DFT results

According to hybrid DFT (HSE06), the (001) surface of Sr3Sc2O5Te [P4/mmm] (ending in half a plane of Te over Sr, from the bulk band edges) has an electron affinity χ of 3.04 eV. At the hybrid DFT (HSE06) level, Co on In's site in In3AlO6 [R-3] shows an E(2+/+) - E_VBM of 0.01 eV, an E_CBM - E(2+/+) of 3.33 eV, an E(+/0) - E_VBM of 0.39 eV, an E_CBM - E(+/0) of 2.95 eV, an E(0/-) - E_VBM of 1.90 eV and an E_CBM - E(0/-) of 1.43 eV. At the DFT (r2SCAN) level, IrO9P3 (0 0 1) [P-1] (top layer half a layer of Ir, then O) shows a surface energy σ of 1.24 J/m². According to DD-RSH-CAM, a zirconium antisite on the tin site (Zr_Sn) in S3SnZr [Pnma] has an E(2+/+) - E_VBM of 1.11 eV and an E_CBM - E(2+/+) of 0.53 eV.